DFT results

DFT (r2SCAN) predicts that the GeP (210) surface (P42/m, no. 84) has a surface energy of 0.53 J/m2.
DFT (r2SCAN) gives V2CH (R-3m, no. 166) a density of 5.67 g/cm³, an energy above competing phases of 7 meV/atom and a states at Fermi level of 0.53 per eV per atom.
r2SCAN+rVV10 gives ZrF2 (P63/mmc, no. 194) a volume of 13.6 Å³/atom.
r2SCAN+U gives CrSnRuO6 (P42nm) a formation energy of -1.75 eV/atom.
r2SCAN+rVV10 predicts that the KPbAs (101) surface (Pnma, no. 62) has a surface energy of 0.34 J/m2.
DFT (r2SCAN) predicts that the Cd3Te2S (100) surface (Cmc21, no. 36) has a surface energy of 0.25 J/m2.
DFT (r2SCAN) predicts that Hf3Be4C5 (R-3m, no. 166) has a logarithmic mean energy of the phonons that couple in r2SCAN of 44.3 meV and a product of λ and the phonons' mean square energy in r2SCAN of 680 meV².
DFT (r2SCAN) predicts that the Sn3P4 (100) surface (P-43m, no. 215) has a surface energy of 0.45 J/m2.
DFT (r2SCAN) gives the TlSb (210) surface (Fm-3m, no. 225) a surface energy of 0.19 J/m2.
DFT (r2SCAN) gives PtGa2Te2 (R-3m, no. 166) a density of 7.90 g/cm³, an energy above competing phases of 160 meV/atom, a cohesive energy of 3.55 eV/atom and a states at Fermi level of 0.22 per eV per atom.
DFT (r2SCAN) gives the Na2Li2B2O5 (110) surface (Cmcm, no. 63) an ionization energy of 4.18 eV.
a learned potential, on a structure that the potential relaxed and DFT didn't predicts that ErHg2In (Fm-3m) has a volume by a learned potential, on a structure that it relaxed and DFT didn't of 22.51 Å³ per atom, a formation energy by a learned potential, on a structure that it relaxed and DFT didn't of -0.434 eV per atom and an energy above rivals by a learned potential, on a structure that it relaxed and DFT didn't of 49 meV per atom.